Computed values

the gas-phase dissociation IrOBr2 → IrBr2 + O
functional: ωB97M-V//ωB97X-D3(BJ)
remark: not checked against measurements
0 K bond dissociation energy: 4.04 eV

gas-phase dissociation Si(tBu)Cl2 → Si(tBu)Cl + Cl
functional: PBE0-D3(BJ)//ωB97X-D3(BJ)
remark: not checked against measurements
0 K bond dissociation energy: 3.61 eV

gas-phase dissociation GaH3(py) → GaH2(py) + H, py: pyridine
functional: ωB97M-V//ωB97X-D3(BJ)
remark: not checked against measurements
0 K bond dissociation energy: 3.47 eV

gas-phase dissociation SiEt3Cl → SiEt3 + Cl
functional: r²SCAN-D4//ωB97X-D3(BJ)
remark: not checked against measurements
0 K bond dissociation energy: 4.97 eV

gas-phase dissociation InMe(OH) → InMe + OH
functional: PBE0-D3(BJ)//ωB97X-D3(BJ)
remark: not checked against measurements
0 K bond dissociation energy: 2.42 eV

cleavage of the RuI–CO bond in gas-phase RuI(CO)
functional: ωB97M-V//ωB97X-D3(BJ)
remark: not checked against measurements; a ground state's spin is unsure
0 K bond dissociation energy: 1.57 eV

the gas-phase dissociation CaMe → Ca + CH3
functional: PBE0-D3(BJ)//ωB97X-D3(BJ)
remark: not checked against measurements
0 K bond dissociation energy: 1.59 eV

cleavage of the Ru(CO)2–N2 bond in gas-phase Ru(CO)2(N2)
functional: CCSD(T)//ωB97X-D3(BJ)
remark: not checked against measurements
0 K bond dissociation energy: 0.82 eV

F atom loss from gas-phase CHF=CF to form C2HF, parent molecule: 1,2-difluorovinyl radical
functional: B2GP-PLYP-D3(BJ)//ωB97X-D3(BJ)
remark: not checked against measurements
0 K bond dissociation energy: 2.27 eV

the gas-phase dissociation Ti(O)H → TiH + O
functional: B2GP-PLYP-D3(BJ)//ωB97X-D3(BJ)
remark: not checked against measurements
0 K bond dissociation energy: 7.17 eV

gas-phase dissociation BMe2Et → BMeEt + CH3
functional: B2GP-PLYP-D3(BJ)//ωB97X-D3(BJ)
remark: not checked against measurements
0 K bond dissociation energy: 4.30 eV

the gas-phase dissociation SnH3F → SnH2F + H
functional: r²SCAN-D4//ωB97X-D3(BJ)
remark: not checked against measurements
0 K bond dissociation energy: 3.05 eV

the gas-phase dissociation Al(NCO) → Al + NCO
functional: PBE0-D3(BJ)//ωB97X-D3(BJ)
remark: not checked against measurements
0 K bond dissociation energy: 5.18 eV

splitting of a free ZnCl(OCH2CF3) molecule into neutral Zn(OCH2CF3) and Cl fragments
functional: B2GP-PLYP-D3(BJ)//ωB97X-D3(BJ)
remark: not checked against measurements
0 K bond dissociation energy: 4.37 eV

reaction Ti(NH3)(g) → Ti(g) + NH3(g)
functional: ωB97M-V//ωB97X-D3(BJ)
remark: not checked against measurements; a ground state's spin is unsure
0 K bond dissociation energy: 0.62 eV

the gas-phase dissociation Mg(NMe2)2 → Mg(NMe2) + NMe2
functional: PBE0-D3(BJ)//ωB97X-D3(BJ)
remark: not checked against measurements
0 K bond dissociation energy: 2.63 eV

cleavage of the Os(OH)3–OH bond in gas-phase Os(OH)4
functional: r²SCAN-D4//ωB97X-D3(BJ)
remark: not checked against measurements; a ground state's spin is unsure
0 K bond dissociation energy: 3.30 eV

gas-phase dissociation Pd(allyl)F → Pd(allyl) + F
functional: B2GP-PLYP-D3(BJ)//ωB97X-D3(BJ)
remark: not checked against measurements
0 K bond dissociation energy: 4.51 eV

gas-phase dissociation MoCl5(OMe2) → MoCl4(OMe2) + Cl
functional: B2GP-PLYP-D3(BJ)//ωB97X-D3(BJ)
remark: not checked against measurements
0 K bond dissociation energy: 1.95 eV

the gas-phase dissociation RuCl(CO)3 → Ru(CO)3 + Cl
functional: B2GP-PLYP-D3(BJ)//ωB97X-D3(BJ)
remark: not checked against measurements
0 K bond dissociation energy: 3.23 eV

the gas-phase dissociation LaH3 → LaH2 + H
functional: ωB97M-V//ωB97X-D3(BJ)
remark: not checked against measurements
0 K bond dissociation energy: 3.00 eV

the gas-phase dissociation SiCl2(NEt2) → SiCl2 + NEt2
functional: B2GP-PLYP-D3(BJ)//ωB97X-D3(BJ)
remark: not checked against measurements
0 K bond dissociation energy: 2.33 eV

reaction NbI(g) → Nb(g) + I(g)
functional: r²SCAN-D4//ωB97X-D3(BJ)
remark: not checked against measurements; includes a large, rough spin-orbit shift
0 K bond dissociation energy: 3.17 eV

cleavage of the V(SH)–SH bond in gas-phase V(SH)2
functional: CCSD(T)//ωB97X-D3(BJ)
remark: not checked against measurements
0 K bond dissociation energy: 3.56 eV

the gas-phase dissociation SnH2I → SnH2 + I
functional: r²SCAN-D4//ωB97X-D3(BJ)
remark: not checked against measurements
0 K bond dissociation energy: 1.92 eV

splitting of a free TaHCl3 molecule into neutral TaCl3 and H fragments
functional: PBE0-D3(BJ)//ωB97X-D3(BJ)
remark: not checked against measurements; a ground state's spin is unsure
0 K bond dissociation energy: 2.80 eV

gas-phase dissociation Zn(dmae) → Zn + dmae, dmae: 2-dimethylaminoethoxo
functional: r²SCAN-D4//ωB97X-D3(BJ)
remark: not checked against measurements
0 K bond dissociation energy: 1.59 eV

loss of the allyl radical from gaseous Mn(C3H5)
functional: ωB97M-V//ωB97X-D3(BJ)
remark: not checked against measurements
0 K bond dissociation energy: 0.86 eV

splitting of a free CF3CH2OH molecule into neutral CF2CH2OH and F fragments, parent molecule: 2,2,2-trifluoroethanol
functional: ωB97M-V//ωB97X-D3(BJ)
remark: not checked against measurements
0 K bond dissociation energy: 5.46 eV

splitting of a free SiClI molecule into neutral SiCl and I fragments
functional: CCSD(T)//ωB97X-D3(BJ)
remark: not checked against measurements
0 K bond dissociation energy: 2.86 eV

splitting of a free InF2 molecule into neutral InF and F fragments
functional: PBE0-D3(BJ)//ωB97X-D3(BJ)
remark: not checked against measurements
0 K bond dissociation energy: 2.53 eV

the gas-phase dissociation RuCpH(CO)2 → RuCpH(CO) + CO
functional: PBE0-D3(BJ)//ωB97X-D3(BJ)
remark: not checked against measurements
0 K bond dissociation energy: 2.62 eV